Simulation summary

Compound & System & Theory & Remark & Spacing between cation layers 7 and 8 (counted from the polarization's positive face) [Å] \\
\hline
Pca2_1 Hf$_{0.5}$Zr$_{0.5}$O$_{2}$ (101) slab in vacuum (8 cation layers) & P ∥ c, alt. Hf/Zr planes, O swapped for NH on both sides, 3 per side per 37 Å² & r2SCAN+rVV10 & not checked against measurements; it may have no barrier to the lower form; only metastable & 1.630 \\
Pca2_1 HfO$_{2}$ (101) slab in vacuum (8 cation layers) & c-axis polarization, 1 HF added to each side of the slab, in-plane cell area 36 Å² & r2SCAN+rVV10 & not checked against measurements & 1.682 \\